Calculated properties

Compound  Symmetry  Case  Method  Remark  Enthalpy of formation [eV per atom]  experimental value
Sr₂AgSbO₆  I4/m, #87  -  DFT-LDA  -  -2.12  -
ordered Sr₀.₅Ca₁.₅SCl₂  Pm, #6  -  r²SCAN+D3(BJ)  -  -2.69  -
YNi₄ZnSn₂  R-3m, #166  -  DFT-LDA  doubtful: it includes the strain energy of another functional's geometry  -0.32  -
Ba6Zn3InGe4  C2  -  SOGGA  doubtful: it includes the strain energy of another functional's geometry  -0.45  -
AgCu₂  P-3m1, #164  -  DFT-LDA  -  0.13  -
NbReS4  P-1  sheet, 1 layer  r2SCAN meta-GGA  doubtful: it includes the strain energy of another functional's geometry  -0.90  -
B-Nb2O5  C2/c  -  DFT (PBEsol)  -  -2.73  Nb2O5 (phase not stated): formation enthalpy -455.2 kcal/mol (298 K, combustion calorimetry)
FeCoPt₂O₆  Cmmm, #65  -  r2SCAN meta-GGA  -  -0.92  -
In4Ga2Te3Se3  Cm  sheet, 1 layer  r²SCAN+rVV10  -  -0.45  -
Sn5GeS6  -  sheet  WC  doubtful: it includes the strain energy of another functional's geometry  -0.37  -
Sc₆WSb₂  P-62m, #189  -  r2SCAN meta-GGA  -  -0.59  -
ScZrFeSiGe  Cm  -  r²SCAN+rVV10  -  -0.71  -
ordered ZnP₀.₅Sb₀.₂₅As₁.₂₅  Cm, #8  -  HSE06 hybrid DFT  doubtful: it includes the strain energy of another functional's geometry  -0.12  -
La₂Ta₂O₅Se₂  I4/mmm, #139  -  r2SCAN meta-GGA  -  -2.81  -
cesium silver bismuth chloride  I4/m, #87  -  HSE06 hybrid DFT  doubtful: it includes the strain energy of another functional's geometry  -1.44  -
Pd₃In₂Sb  Cmcm, #63  -  DFT (PBEsol)  -  -0.47  -
Al5InGa2Te2Se6  Pm  -  r²SCAN+D3(BJ)  doubtful: it includes the strain energy of another functional's geometry  -0.64  -
RbNaPtC₆N₆  P312, #149  -  DFT-LDA  doubtful: it includes the strain energy of another functional's geometry  0.08  -
ScSn₂Ge  Cmcm, #63  -  r2SCAN meta-GGA  -  -0.26  -
CrRh₂  I4/mmm, #139  -  vdW-DF-C09  doubtful: it includes the strain energy of another functional's geometry  -0.09  -
NiCuAl₂  R3m, #160  -  MACE-MPA-0 (machine-learned potential)  -  -0.11  -
LaScH₂I₄  C2/m, #12  -  DFT-LDA  doubtful: it includes the strain energy of another functional's geometry  -1.52  -
Pt2SnSb3  Pm  -  r²SCAN+rVV10+SOC  -  -0.50  -
ordered Sr₁.₅Ca₀.₅Pd₂CuGe₃  Cm, #8  -  HSE06 hybrid DFT  -  -0.65  -
Ru5Ir4  I4/mmm  -  DFT-LDA  doubtful: it includes the strain energy of another functional's geometry  0.01  -
Zn2TiO4  P4322  -  DFT-LDA  doubtful: it includes the strain energy of another functional's geometry  -2.44  formation enthalpy -1649.8 kJ/mol (tetragonal, 298 K)
D022 TaNi3  I4/mmm  -  DFT-LDA  doubtful: it includes the strain energy of another functional's geometry  -0.39  -
CaHf₃N₄  P6₃/mmc, #194  -  SevenNet-l3i5 (machine-learned potential)  -  -1.69  -
ordered Cd₀.₂Zn₀.₈Se₀.₂S₀.₆Te₀.₂  C2, #5  -  DFT (PBEsol)  -  -0.63  -
MgHgZnCdS4  Pm  -  MACE-MPA-0 (machine-learned potential)  -  -0.74  -
AuCu₄Ag₂In₂  C2/m, #12  -  HSE06 hybrid DFT  -  -0.05  -
SrMgSn  Pnma, #62  -  DFT (PBEsol)  doubtful: it includes the strain energy of another functional's geometry  -0.66  -